{"formula": "monoclinic ZrO2", "sg": "P21/c", "case": "Cl on O's site next to Y on Zr's site, charge -1, spin 1/2, on the O site with 3 Zr at a mean 2.09 Å, about C1 symmetry, nucleus: Zr with 7 O at 2.00 to 2.34 Å, 3.29 Å from the atom with the most spin", "xc": "PBEsol on HSE06 geometries", "remark": "hardly checked against measurements for such a metal; much of the isotropic part may be the PAW potential's error; the isotropic part is numerically unsure by about 3 MHz; the orbital term is left out, and may be large; the isotropic part lacks core polarization", "a_iso(⁹¹Zr) [MHz]": 3.63}